{"compound": "BaSrHfZrO6", "space_group": "#47", "method": "PET-MAD-S 1.6 (machine-learned potential)", "remark": "doubtful: the cell and its end members may not have kept one structure", "energy of mixing from Ba2HfZrO6 and Sr2HfZrO6 in the P4/mmm structure [meV/atom]": 1.261}